DFT results

We ran optPBE-vdW on the scandium palladium germanide ScPd7Ge2 in I4/mmm and found that its density of states within about 0.2 eV of the Fermi energy is 0.332 states/eV per atom.
When a (100) film of RuIr2Co (about 8 Å thick ({110} on the underlying tetragonal axes)) is calculated with HISS, the density of states within about 0.2 eV of the Fermi energy is 0.425 states/eV per atom, the spin polarization P close to the Fermi level is -28.93 % and the max. atomic spin moment ms is 2.379 Bohr magnetons.
When the (0 0 1) surface of magnesium hafnium antimonide MgHfSb in P4/nmm (film 22.0 angstroms in thickness) is calculated with hybrid DFT (HSE06), the density of states within about 0.2 eV of the Fermi energy is 0.235 states/eV per atom.
We ran hybrid DFT (HSE06) on an intermetallic CaMg2Cu2(1 0 0) slab in I4/mmm (film 6.2 angstroms in thickness) and found that its density of states within about 0.2 eV of the Fermi energy is 0.403 states/eV per atom.
When the (11-20) surface of yttrium platinum telluride Y2PtTe in R3m (film 6.2 angstroms in thickness) is calculated with r2SCAN+SOC, the density of states within about 0.2 eV of the Fermi energy is 0.397 states/eV per atom.
We ran WC on the (001) surface of bct Sn in I4/mmm (16.9 Å film) and found that its density of states within about 0.2 eV of the Fermi energy is 0.490 states/eV per atom.
When intermetallic Ag3Cu2Al3 in R3m is calculated with HSE12s, the density of states within about 0.2 eV of the Fermi energy is 0.249 states/eV per atom.
When intermetallic TiAl in R-3m is calculated with hybrid DFT (HSE06), the density of states within about 0.2 eV of the Fermi energy is 0.750 states/eV per atom and the ⟨vF⟩ is 4.073 10⁵ m/s.